Formula, Symmetry, Theory, Result
Mg3Y4Co2, P2/m, PBEsol, energy of formation -0.16 eV per atom
Nb3VO6, P6322, PBEsol, spin polarisation near the Fermi level 97.84 %; largest spin moment on one atom 1.897 μB